Simulation summary

Si2CN4 (space group Aea2), interstitial Cu, in the growth that favours it most, with chemical potentials relative to the elements of 0 eV for Cu
functional: r2SCAN with HSE06 band edges
remark: a lower state may be missing; an unsure finite-size correction; not checked against measurements
formation energy with Fermi level at valence band top (charge -3): 16.16 eV
formation energy with Fermi level at valence band top (charge -4): 22.56 eV

ordered Mg0.5Zn0.5Se (space group P-4m2), gold dopant on a magnesium site, ordered alloy, at the chemical-potential limit that minimizes the defect formation energy, μ_Au = 0 eV and μ_Mg = -2.77 eV referenced to the elements
functional: r2SCAN+rVV10 with HSE06 band edges + a polaron self-interaction correction
remark: not checked against measurements
formation energy with Fermi level at valence band top (charge 0): 1.04 eV

ordered Ga0.75Al0.25P (space group P-43m), lithium dopant on an aluminum site, ordered alloy, chemical potentials referenced to the elemental phases
functional: DFT-HSE06
remark: not converged with the cell's size; not checked against measurements
formation energy with Fermi level at valence band top (charge -1): 3.47 eV

ordered In0.25Al0.75P (space group P-43m), platinum dopant on an indium site, ordered alloy, at the chemical-potential limit that minimizes the defect formation energy, μ_Pt = -1.34 eV and μ_In = -0.24 eV referenced to the elements
functional: r2SCAN with HSE06 band edges
remark: an unsure finite-size correction; not checked against measurements
formation energy with Fermi level at valence band top (charge -3): 8.74 eV

rhombohedral lanthanum aluminate, boron dopant on a lanthanum site, under the most favourable growth conditions for the dopant, Δμ_B = -5.25 eV and Δμ_La = -8.14 eV relative to the elemental phases
functional: r2SCAN with HSE06 band edges + a polaron self-interaction correction
remark: a lower state may be missing; not checked against measurements
formation energy with Fermi level at valence band top (charge +1): 2.61 eV

ordered In0.5Al0.5P (space group P-4m2), platinum interstitial defect, growth conditions chosen to minimise the dopant's formation energy, Pt chemical potential -1.34 eV referenced to the element
functional: r2SCAN with HSE06 band edges
remark: a lower state may be missing; not checked against measurements
formation energy with Fermi level at valence band top (charge +2): 2.02 eV
formation energy with Fermi level at valence band top (charge +1): 2.06 eV
formation energy with Fermi level at valence band top (charge 0): 2.61 eV
formation energy with Fermi level at valence band top (charge -1): 5.03 eV
formation energy with Fermi level at valence band top (charge -2): 7.28 eV
formation energy with Fermi level in mid gap: 2.61 eV